{"compound": "ordered Zn0.25Cd0.75O", "space_group": "Pm-3m, No. 221", "method": "DFT (PBE)", "V/N [Å3/atom]": 12.9}